{"compound": "InF3 (01-12)", "system": "ligand transfer F* + Zn(CH3)2 → CH3* + ZnF(CH3), which hands CH3 to a top In atom (originally bonded to 6 F), simulation cell with a 1.17 nm² cross-section parallel to the surface", "method": "rev-vdW-DF2//r²SCAN+rVV10", "remark": "not checked against measurements; the product has a lower form", "reaction energy (from the separated reactants to the separated products) [eV]": 0.59, "desorption energy of the gaseous product [eV]": 1.79}
{"compound": "amorphous-phase La2Si2O7", "system": "reaction Si-O + HF → Si-F + H-O of one molecule with one Si-O bond, attack on Si with 4 O ligands, at one bond of length 1.61 Å selected for a low TS, leaving O attached to 1 Si and 2 La at 121° and 125° relative to the bond", "method": "r²SCAN+rVV10", "remark": "this method missed its lab check on reaction energies; a learned potential made the glass; other bonds change too; the search is unsure in glasses with a metal; the attacked bond doesn't fully break", "reaction energy (from the free gas and the empty glass, negative if favourable) [eV]": -0.68}
{"compound": "the reaction RuCp2* + H* → Ru(Cp)* + CpH* on Al/Ru-terminated RuAl(110)", "method": "optB88-vdW//rev-vdW-DF2", "remark": "this method puts whole depositions too far uphill", "reaction energy (each species adsorbed separately) [eV]": -1.61}
{"compound": "elementary step SiH2F* → SiH2* + F* at the Co/Si-terminated (110) surface of CoSi2", "method": "r²SCAN+rVV10//rev-vdW-DF2", "remark": "not checked against measurements", "reaction energy (each species adsorbed separately) [eV]": 0.17}
{"compound": "SiH2I2* dissociation to SiH2I* + I* over Si-precovered, Si-terminated NbSi2(10-12) (13.7 adatoms/nm²)", "system": "1.53 nm² of surface per periodic cell", "method": "rev-vdW-DF2", "remark": "not checked against measurements; the surface itself rearranges; the layer has a lower arrangement that the search missed", "reaction energy (each species adsorbed separately) [eV]": -1.09}
{"compound": "reaction Al(N(CH3)2)2Cl* → Al(N(CH3)2)2* + Cl* on Al/Cu-terminated θ-CuAl2(101)", "method": "RPBE//rev-vdW-DF2", "remark": "this method puts whole depositions too far uphill", "reaction energy (each species adsorbed separately) [eV]": 0.41}
{"compound": "reaction CHNH* → CH* + NH* on Al/Ni-terminated NiAl(110) precovered with 5.3 Al(CH3) per nm²", "system": "0.94 nm² of surface per periodic cell", "method": "optB88-vdW//rev-vdW-DF2", "remark": "not checked against measurements; an adsorbed state may be short-lived", "reaction energy (each species adsorbed separately) [eV]": -0.10}
{"compound": "Si(110):H (1 H per top Si)", "system": "etch step (*Si)Si(OH)3 + H2O(g) → *SiH + Si(OH)4(g) (H2O breaking the last Si-Si back bond; once the site has reacted with 2 H2O), computational cell spanning 1.25 nm² in the surface plane", "method": "r²SCAN+rVV10", "remark": "not checked against measurements; may include the relief of strain in an etched pit", "reaction energy (from the separated reactants to the separated products) [eV]": -2.49, "reaction energy (from the separated reactants to the adsorbed products, before desorption) [eV]": -2.88, "desorption energy of the gaseous product [eV]": 0.39}
{"compound": "breakup of adsorbed SiOC(CF3)(CHC(CF3)(O)) into surface-bound hfac and one Si adatom on the iridium (100) surface", "system": "hfac: hexafluoroacetylacetonate", "method": "rev-vdW-DF2", "remark": "not checked against measurements", "reaction energy (each species adsorbed separately) [eV]": -0.55}
{"compound": "dissociation of adsorbed SiI2OH into adsorbed SiIOH and I on Mo/Si-terminated tetragonal MoSi2(110)", "method": "optB88-vdW//rev-vdW-DF2", "remark": "not checked against measurements", "reaction energy (each species adsorbed separately) [eV]": 0.12}
{"compound": "otherwise H-covered Ge(001)-2×1", "system": "reaction SnCl4(g) → SnCl3* + Cl* (dissociative adsorption; SnCl3 goes to the Sn atom and Cl to the Ge atom) at neighbouring atoms of two dimers in one row (bare Ge and bare Sn), 2.56 nm² cell", "method": "HSE06-D3(BJ)//r²SCAN+rVV10", "remark": "not checked against measurements", "reaction energy (from the separated reactants to the product) [eV]": -2.84}
{"compound": "amorphous Zn2SiO4", "system": "reaction Zn-O + H2 → Zn-H + H-O of one molecule with one Zn-O bond, at one 2.07 Å bond picked as typical, with the attacked Zn bonded to 5 O, and the leaving O to 1 Si and 3 Zn at angles of 96°, 117° and 121° to the bond", "method": "r²SCAN on r²SCAN+rVV10 geometries", "remark": "the same calculation in r2SCAN+rVV10 missed its lab check on reaction energies; a learned potential made the glass; other bonds change too; the search is unsure in glasses with a metal; reducing the cations instead may be far more favourable", "reaction energy (from the free gas and the empty glass, negative if favourable) [eV]": 1.61}
{"compound": "Pt(111) clean surface", "system": "reaction AlMe2(OiPr) → AlMe(OiPr)* + Me* (dissociative adsorption), cell cross-section 1.07 nm² parallel to the surface", "method": "RPBE//r²SCAN+rVV10", "remark": "not checked against measurements; its electronic state is in doubt", "reaction energy (from the separated reactants to the product) [eV]": -1.05}
{"compound": "fluorinated α-Al2O3(0001), with 10.2 F per nm²", "system": "ligand transfer F* + Al(CH3)3 → CH3* + AlF(CH3)2, which hands CH3 to a top Al atom (originally bonded to 2 O and 2 F; already with 1 CH3 in place of as many F), 1.37 nm² cell", "method": "r²SCAN+rVV10", "remark": "not checked against measurements; the ligand ends on another atom; the starting surface has a lower form", "reaction energy (from the most strongly bound state found to the separated products) [eV]": 1.96}
{"compound": "phosphosilicate glass with one P to eight Si (modelled as Si32P4O74)", "system": "reaction Si-O + CH3OH → Si-OCH3 + H-O of one molecule with one Si-O bond, at one 1.62 Å bond picked as typical, with the attacked Si bonded to 4 O, and the leaving O to 2 Si at an angle of 131° to the bond", "method": "r²SCAN+rVV10", "remark": "this method missed its lab check on reaction energies; the glass is a bond-switching model", "reaction energy (from the free gas and the empty glass, negative if favourable) [eV]": 0.51}
{"compound": "reaction Zr(CH3)CpCl2* + H* → ZrCpCl2* + CH4* on Al-terminated D023-ZrAl3(110)", "method": "optB88-vdW//rev-vdW-DF2", "remark": "this method puts whole depositions too far uphill", "reaction energy (each species adsorbed separately) [eV]": -0.59}